* B on Si's site near the interface of SiO2 on Si0.75Ge0.25(001) strained to Si, 3.5 Å into the Si0.75Ge0.25 from interface 1: r2SCAN (remark: one site in one model; shallow levels aren't counted) charge state stable throughout the band gap of Si0.75Ge0.25 -1 e